Computed values

r2SCAN+rVV10 predicts that a slab model of the orthorhombic Pca21 Hf0.5Zr0.5O2 (101) surface (free-standing, 8 cation layers) (P ∥ c, alt. Hf/Zr planes, F⁻ ads. on (+) face, H⁺ ads. on (−) face, 1 each per 37 Å²) (remark: not checked against measurements; the bare film is only metastable) has a ΔE per surface charge pair added by HF uptake, vs. the bare slab (negative if favorable) of -3.878 eV. r2SCAN+rVV10 predicts that an unsupported 6-cation-layer HfO2 (100) slab cleaved from the antipolar Pbca phase (Miller indices refer to a 10.0 × 5.2 × 5.0 Å cell, 1 O per 26 Å² cell on each surface replaced by 2 Cl each) (remark: not checked against measurements; the bare film is only metastable) has a formation energy of the Cl-substituted slab from the clean slab and HCl with loss of H2O, per O replaced by 2 Cl (negative if favourable) of -1.636 eV and an ionisation energy minus that of the adsorbate-free film (taken from the bulk valence band edge, mean of both sides) of 1.06 eV.